Calculated properties

crystal; symmetry; method; result
Ga8Y3; No. 12; r2SCAN; worst-axis ρ_0λ 35.6 ×10⁻¹⁶ Ω m²
Y6Ni2Te; Immm; r2SCAN; worst-axis ρ_0λ 53.2 ×10⁻¹⁶ Ω m²
CuIrSr; No. 74; r2SCAN; "worst-axis ρ_0λ 25.5 ×10⁻¹⁶ Ω m²; current spin polarization 4 %"
Sn3PtCa4; No. 25; r2SCAN; worst-axis ρ_0λ 76.7 ×10⁻¹⁶ Ω m²
1T-CoTe2; -; r2SCAN+rVV10; worst-axis ρ_0λ 29.1 ×10⁻¹⁶ Ω m²
Ni4V3As4; No. 6; r2SCAN; "worst-axis ρ_0λ 61.1 ×10⁻¹⁶ Ω m²; current spin polarization -22 %"
TiGeAs; No. 129; r2SCAN; worst-axis ρ_0λ 52.2 ×10⁻¹⁶ Ω m²
Cu8Mn; No. 139; r2SCAN; worst-axis ρ_0λ 11.3 ×10⁻¹⁶ Ω m²
PtRuTa2; No. 12; r2SCAN; worst-axis ρ_0λ 18.9 ×10⁻¹⁶ Ω m²
Ag3S2; Fdd2; r2SCAN; worst-axis ρ_0λ 112 ×10⁻¹⁶ Ω m²
PuBiO4; No. 141; r2SCAN+U; "worst-axis ρ_0λ 84.1 ×10⁻¹⁶ Ω m²; current spin polarization 48 %"
PbRuPu2; No. 123; r2SCAN; worst-axis ρ_0λ 42.9 ×10⁻¹⁶ Ω m²